DFT results

Task: estimate the r2SCAN meta-GGA result for SrNiGa3 (I4mm, tetragonal).
Answer: a-axis length 4.292 Å, unit cell dimension c 10.37 Å, D_calc 6.179 g/cm3, average nearest-neighbor distance 2.570 Å and shortest interatomic distance 2.404 Å

Task: estimate the HSE06 hybrid DFT result for a thin film exposing the (100) face of SrO2 (strontium peroxide) (thickness: approx. 10 Å).
Answer: conduction band minimum below the vacuum level 1.11 eV

Task: estimate the DFT-LDA result for NbNiSi (P4/nmm, tetragonal).
Answer: calculated energy band gap 0.00 eV

Q: What does r2SCAN meta-GGA give for the (11-20) Au2GeSb surface (R-3m, rhombohedral) (t_film = 4.0 Å)?
A: The density of states within about 0.2 eV of the Fermi energy is 0.390 states/eV per atom.

Task: estimate the GGA-PBEsol result for a nitrogen substitutional on oxygen (3-fold site) in BaZnO2 (barium zincate) (Pnma, orthorhombic) (1 out of 16).
Answer: total magnetization of the cell 1 μB and max. atomic spin moment ms 0.474 μB

Task: estimate the r2SCAN+D3(BJ) result for a sheet of Ta2NbMo2S10 (Cm) (1 layer).
Answer: average nearest-neighbor distance 2.430 Å, z_max − z_min of the atomic positions 3.130 Å, a-axis length 3.277 Å and cell parameter along the b axis 28.37 Å

Task: estimate the sX-LDA result for a thin film exposing the (11-20) face of RbBS2 (thickness ≈ 8 Å, Cs substituted for the outermost Rb).
Answer: ionization energy 4.46 eV

Q: What does rev-vdW-DF2 give for a thin film exposing the (010) face of Cu2SiS3 (about 11 Å thick, orientation given in the ordered crystal's axes, with tellurium in place of the outermost sulfur)?
A: The density of states within about 0.2 eV of the Fermi energy is 0.165 states/eV per atom.

Q: What does r2SCAN+SOC give for Mg4Ir2GeSi (P-6m2, hexagonal)?
A: The density of states within about 0.4 eV of the Fermi energy is 0.281 states/eV per atom.

Task: estimate the r2SCAN meta-GGA result for Ta2Cr3Fe (R-3m).
Answer: magnetic moment 0.56 μB per atom

Q: What does PET-OMat-S (machine-learned potential) give for ordered Ta0.375Nb0.625 (Im-3m, cubic)?
A: The VRH Poisson's ratio is 0.456, the longitudinal wave speed cL in a polycrystal is 4.134 km s⁻¹, the polycrystalline transverse sound velocity is 1.176 km s⁻¹ and the Debye temperature ΘD from the average sound velocity is 151.6 K.

Q: What does r2SCAN meta-GGA give for a neutral native nitrogen interstitial in Y3N2 (R-3m, rhombohedral) (periodic cell with 35 atoms)?
A: The density of states within about 0.4 eV of the Fermi energy is 0.493 states/eV per atom.